monoclinic TiTa₂Nb₂C₄ [Cm, monoclinic] | LAK (remark: doubtful: it includes the strain energy of another functional's geometry) | TiNb₄C₄–TiTa₄C₄ mixing energy (I4/m endmembers as reference): -0.624 meV atom⁻¹